We ran BEEF-vdW on AlTi5Sb2(101) surface [I4/mcm, #140] (d_slab = 4.6 Å) and found that its theoretical band gap is 0.0 eV.